DFT results

rigid-ion Morse (force field) predicts that SnSi3O8 in P3, no. 143 ((0001)-plane biaxial strain: -1.5%) has an elastic strain energy of 3.618 meV/atom and a direction-averaged in-plane stress σip (positive for tension) of -2.106 GPa.
PET-OMat-S (machine-learned potential) predicts that IrMn in C2/m (+1.5% biaxial strain in the (001) plane) has an elastic strain energy of 4.608 meV/atom and a direction-averaged in-plane stress σip (positive for tension) of 2.990 GPa.
PET-OMat-S (machine-learned potential) predicts that ZrTi4N5 in C2/m, no. 12 (-3% strain applied along the [010] axis) has an elastic strain energy of 10.73 meV/atom and a uniaxial tensile stress (negative in compression) of -11.55 GPa.
DFT-LDA predicts that polar orthorhombic zirconia (-1.5% biaxial strain in (001), no Poisson relaxation) has an elastic strain energy of 9.172 meV/atom and a direction-averaged in-plane stress σip (positive for tension) of -9.291 GPa.
SevenNet-0 (machine-learned potential) predicts that EuPbSeTe in R3m (-1.5% biaxial strain in the (0001) plane) has an elastic strain energy of 2.318 meV/atom and a direction-averaged in-plane stress σip (positive for tension) of -0.769 GPa.
DFT-LDA predicts that K4ZnCSe in R3m, no. 160 ((0001)-plane biaxial strain: -3%) has an elastic strain energy of 7.952 meV/atom and a direction-averaged in-plane stress σip (positive for tension) of -1.591 GPa.
DFT (PBE) predicts that cubic LaAlO3 in Pm-3m (-3% uniaxial strain along [111]) has an elastic strain energy of 11.94 meV/atom and a uniaxial tensile stress (negative in compression) of -11.79 GPa.
PET-OMat-S (machine-learned potential) gives Ca2Cr2O5 in Pbam, no. 55 (+2% biaxial strain in (001), no Poisson relaxation) (remark: not the ground state) an elastic strain energy of 6.894 meV/atom and a direction-averaged in-plane stress σip (positive for tension) of 4.293 GPa.
MACE-MPA-0 (machine-learned potential) predicts that Mg2Cd2HgSe5 in P3m1 (-1.5% biaxial strain in the (11-20) plane) has an elastic strain energy of 2.386 meV/atom and a direction-averaged in-plane stress σip (positive for tension) of -0.856 GPa.
PET-OMAD-S (machine-learned potential) gives PtCu in P4mm, no. 99 (-1.5% strain applied along the [100] axis) an elastic strain energy of 2.081 meV/atom and a uniaxial tensile stress (negative in compression) of -3.515 GPa.
PET-OMat-S (machine-learned potential) predicts that CoNi5O6 in P-3m1, no. 164 ((0001)-plane biaxial strain: +1.2%) has an elastic strain energy of 2.506 meV/atom and a direction-averaged in-plane stress σip (positive for tension) of 3.584 GPa.
PET-OMat-S (machine-learned potential) predicts that NbTi3Si8 in Pmm2, no. 25 (+2% uniaxial deformation along [100], cell otherwise fixed) has an elastic strain energy of 4.545 meV/atom and a uniaxial tensile stress (negative in compression) of 4.904 GPa.